Simulation summary

Formula, System, Theory, Remark, Smallest-magnitude principal value of the ¹¹⁹Sn hyperfine tensor [MHz], ¹¹⁹Sn hyperfine A-tensor eigenvalue with the second-largest absolute value [MHz], A(¹¹⁹Sn) principal value (largest in magnitude) [MHz]
cassiterite (tin dioxide), "In on the Sn site complexed with Nb on the Sn site (In_Sn–Nb_Sn), charge +1, spin 1/2, about Cs symmetry, nucleus: Sn with 6 O at 2.01 to 2.18 Å, 2.18 Å from the atom with the most spin", HSE06, the isotropic part lacks core polarization, 92.8, 99.4, 113
gallium nitride, "Fe on the Ga site complexed with Sn on the Ga site (Fe_Ga–Sn_Ga), charge +1, spin 5/2, about Cs symmetry, nucleus: Sn with 4 N at 2.03 to 2.04 Å, part of the defect, 3.24 Å from the atom with the most spin", HSE06, the isotropic part lacks core polarization, -16.5, -18.3, -23.9